Simulation summary

With r2SCAN meta-GGA, we obtain for BaCuNiF6 [C2] a magnetic moment of 0.3 μB/atom.

Calculations on Mn2CoS2O4 [Cm] with r2SCAN+rVV10 yield a magnetic moment of 0.7 μB/atom.

Calculations on Cs4RhO4 [C2/m] with r2SCAN+D3(BJ)-ATM yield a magnetic moment of 0.3 μB/atom.

Calculations on Ta4Co3Ru5Al4 [P-43m] with r2SCAN+SOC yield a magnetic moment of 0.2 μB/atom.

With HSE06 hybrid DFT, we obtain for the (110) surface plane of Cs2CrF6 [Fm-3m] (film 6.3 angstroms in thickness) a magnetic moment of 0.2 μB/atom.

With HSE06 hybrid DFT, we obtain for a (001)-oriented film of Cr2ZrS4 (thickness: approx. 11 Å, indexing: ordered cell, substitution: Se for outermost S) a magnetic moment of 0.5 μB/atom.

Calculations on BaTaRhO6 [P312] with r2SCAN meta-GGA yield a magnetic moment of 0.2 μB/atom.

Calculations on the (10-10) surface of Ni3In [P63/mmc] (4.6 Å film) with BEEF-vdW yield a magnetic moment of 0.2 μB/atom.

Calculations on ScInGaCrO6 [R3] with PBEsol+U+SOC yield a magnetic moment of 0.3 μB/atom.

Calculations on the (11-20) surface of KGdS2 [R-3m] (6.1 Å film) with r2SCAN meta-GGA yield a magnetic moment of 1.8 μB/atom.

Calculations on VSe5 [Cmcm] with MS-B86bl yield a magnetic moment of 0.2 μB/atom.

Calculations on the (110) surface plane of Ag2Cu3F8 [C2/m] (film 10.2 angstroms in thickness) with r2SCAN+rVV10 yield a magnetic moment of 0.2 μB/atom.

With MVS, we obtain for the (100) surface plane of Cr3Al4 [I4/mmm] (film 7.5 angstroms in thickness) (remark: doubtful) a magnetic moment of 0.7 μB/atom.

Calculations on TaVSn2Se8 [P-1] with rVV10 yield a magnetic moment of 0.1 μB/atom.

Calculations on the (110) surface plane of Co4PtNi4 [I4/mmm] (film 21.2 angstroms in thickness) with DFT (PBEsol) yield a magnetic moment of 1.1 μB/atom.

Calculations on the (001) surface plane of Ta6Mo5Co [Immm] (film 6.7 angstroms in thickness) with DFT (PBEsol) yield a magnetic moment of 0.1 μB/atom.

Calculations on a (110) film of Ti4IrCu (about 8 Å thick, with Ag for the outermost Cu) with DFT (PBEsol) yield a magnetic moment of 0.2 μB/atom.

Calculations on Ni5Al [Pmmn] with DFT (PBEsol) yield a magnetic moment of 0.2 μB/atom.

Calculations on the (110) surface plane of inverse Heusler Mn2CoSb (film 6.3 angstroms in thickness) with HSE03 yield a magnetic moment of 2.5 μB/atom.

Calculations on HfMn2Al4 [I4/mmm] with DFT (PBEsol) yield a magnetic moment of 0.6 μB/atom.

Calculations on BaSrTiMnSe6 [P3m1] with DFT (PBEsol) yield a magnetic moment of 0.3 μB/atom.

With HSE12s, we obtain for a (100) film of V2MnPd8 (about 13 Å thick (on the ordered crystal's own axes)) a magnetic moment of 0.9 μB/atom.

Calculations on FeNi5 [P4/mmm] with DFT-LDA yield a magnetic moment of 1.0 μB/atom.

With SCAN+rVV10, we obtain for Cs2IrCl4I2 [I4/mmm] a magnetic moment of 0.1 μB/atom.